orthorhombic mercury(II) tungstate (Cmcm) / HSE06 hybrid DFT / calculated bandgap energy: 2.4 eV
hexagonal RhCo$_{7}$ (P$\bar{6}$m2) / r2SCAN meta-GGA / average volume per atom: 11 Å³/atom
orthorhombic HfZr$_{2}$Ni$_{4}$Ge$_{4}$ (Immm), +0.5% strain applied along the [100] axis / r2SCAN meta-GGA / maximum distance from Hf to its first-shell neighbors: 2.754 angstrom / strain averaged over the two transverse directions: -0.144 %
triclinic AlSb$_{2}$Se (P$\bar{1}$) / DFT (PBEsol) / calculated bandgap energy: 0.0 eV
tetragonal Ge$_{2}$Sn$_{2}$STe$_{3}$ (P4mm) / LDA (VWN) (remark: doubtful: the gap is so narrow that the bands may be inverted) / electron effective mass m*: 0.19 mₑ
Li2MgSiTe4 (No. 82), constrained to the Li2MgGeTe4 lattice / PET-OMat-S (machine-learned potential) / VRH shear modulus G: 11.50 GPa / Young's modulus (Voigt–Reuss–Hill average): 29.55 GPa / C11: 33.24 GPa / C12: 15.27 GPa / C13: 18.81 GPa / C33: 33.55 GPa
VNi2Te6 (C2/m) / HSE12s / largest on-site spin moment: 2.042 Bohr magnetons
rhombohedral silver thiogallate (R$\bar{3}$m), +0.75% shear, axes [11$\bar{2}$0] and [1$\bar{1}$00] / HISS / calculated bandgap energy: 2.1 eV [experiment: unstrained AgGaS2 (phase not stated): band gap 2.7 eV (single crystal, approximate)]